Calculated properties

With r²SCAN+rVV10, we obtain for an unsupported 8-cation-layer HfO2 (112) slab cleaved from the tetragonal P42/nmc phase (indexed on a 3.6 × 3.6 × 5.2 Å cell, with 4 H2O taken up on each face per 36 Å² cell) (remark: not checked against measurements; it may have no barrier to the lower form; only metastable) a surface stress along the cell's 5.04 Å edge (positive if tensile) of -1.94 N/m, a surface stress perpendicular to the cell's 5.04 Å edge (positive if tensile) of 0.25 N/m and a magnitude of the shear surface stress along the cell's 5.04 Å edge of 1.07 N/m.
With r²SCAN+rVV10, we obtain for a freestanding Hf0.5Zr0.5O2 membrane with (001) faces and 4 cation layers, derived from the polar oIII polymorph (Pca2_1) (polar axis c, Hf and Zr in alternate planes, with 2 H2O taken up on each face and 1 × (H⁺ taken off on the positive face and H⁺ added on the negative face) per 26 Å² cell) (remark: not checked against measurements) a surface stress along the cell's 5.04 Å edge (positive if tensile) of 0.10 N/m, a surface stress perpendicular to the cell's 5.04 Å edge (positive if tensile) of -1.32 N/m and a magnitude of the shear surface stress along the cell's 5.04 Å edge of 1.01 N/m.